DFT results

PuCoSi2 [P2_1/m] | r²SCAN | net spin moment: 0.00 μB per atom
Ba2AgZn3 [Cm] | r²SCAN | net spin moment: 0.00 μB per atom